Computed values

compound  space group  case  method  remark  result
Ti3Nb13  Amm2  Ta substituting for Nb (site 3 of 7), 1 in 26  HISS  doubtful: the cells may differ in a second way, such as a distortion that only some of them made, so their differences needn't come from the stated change  DOS within ~0.4 eV of EF 0.965 states/eV per atom
ordered InP0.125As0.875  Pmm2, orthorhombic  point defect Se_As (site 5 of 5), 1 in 14  PET-OMat-S (machine-learned potential)  -  substitutional energy -0.6 eV
CdInSbSe  -  (11-20) film, about 9 Å thick (on the ordered crystal's own axes), with Bi for the outermost Sb  mTASK  -  computed smallest valence-to-conduction band gap at the same k-point 2.116 eV
lanthanum cobalt phosphide oxide(100) slab  P4/nmm, tetragonal  9.7 Å film  vdW-DF-C09  -  net spin moment 0.0 μ_B/atom
Y8Si3Te3Se  R-3m, rhombohedral  neutral point defect V_Te, 30-atom cell, from the pure elements  PET-OMat-S (machine-learned potential)  -  formation energy 3.7 eV
Ni13Al3  Amm2, orthorhombic  point defect Si_Al (next to 2 Al and 10 Ni), 1 in 6  GGA-PBEsol  doubtful  net spin magnetic moment per cell 1.964 μ_B
MgPt3  Pm-3m  -  HSE  -  DOS within ~0.4 eV of EF 0.627 states/eV per atom
tristrontium aluminate  I4/mmm, tetragonal  point defect S_O (next to 2 Al), 1 in 24  GGA-PBEsol  -  substitutional energy 4.6 eV